First-principles data

We ran r2SCAN ΔSCF on r2SCAN+rVV10 geometries on a Sb atom (in Br2Sb; bonded to 2 Br, and to O of the surface) of the adsorbed product of the step O-H* + SbBr3 → O-SbBr2* + HBr on α-cristobalite SiO2(101) with 4.9 Q³ silanols/nm² (coverage = 0.61/nm2) (remark: its lab check passed, but had no case like this; its calibration, in a metal, may not carry over; the product may have lower forms; less sure, as electrons probably drifted into a level that the hole pulls down) and found that its Sb 3d5/2 BE (vs. E_vac of the adsorbate-free surface, one-point calibration to experiment) is 536.48 eV.